aqueous cleavage of the Sn-O bond of Sn(OH)3-OGa(OH)2(H2O) (a cluster model of an oxide of In, Ga, Zn or Sn, such as IGZO or ITO) by oxalic acid, 3 further explicit waters, etchant at 1 mol/L, a path on which the metal first binds the new group | r2SCAN-D4/SMD//B3LYP-D4 (remark: this method missed its lab check; includes the metal's uptake of water; the metal may hold too few waters; forms with a further bridge, which can be much lower, were left out) | Gibbs free energy of the reactant complex relative to the separated reactants at 25 °C -50.3 kJ/mol | first transition-state free energy referenced to the reactants at infinite separation (tin–oxygen bond formation, 25 °C) -46.5 kJ/mol | relative free energy ΔG of IM1 at 25 °C (bond still intact, new ligand other than water at the metal centre, separated reactants taken as zero) -97.3 kJ/mol | ΔG_TS2 relative to the free reactants (Sn-O bond forming, T = 25 °C) -44.9 kJ/mol | ΔG(separated reactants → Int2) at 25 °C, with the bond still intact and a new ligand other than water on the metal -123.9 kJ/mol | Gibbs free energy change from the isolated reactants to transition state 3 (tin–oxygen bond scission) at 25 °C -76.5 kJ/mol
aqueous cleavage of the Si-O bond of Si(OH)2-O in the ring Si(OH)2O(Si(OH)2O) (a cluster model of strained SiO2) by F⁻, 3 further explicit waters, etchant at 1 mol/L, associative path | ωB97M-V/C-PCM//B3LYP-D4 (remark: this method missed its lab check) | Gibbs free energy of the reactant complex relative to the separated reactants at 25 °C -5.5 kJ/mol | first transition-state free energy referenced to the reactants at infinite separation (silicon–fluorine bond formation, 25 °C) 14.6 kJ/mol | Gibbs free energy of the intermediate (adduct) relative to the separated reactants at 25 °C -48.2 kJ/mol | ΔG_TS2 relative to the free reactants (Si-O breaking, T = 25 °C) -40.2 kJ/mol | G_rel of the product complex (25 °C, reference: infinitely separated reactants) -78.0 kJ/mol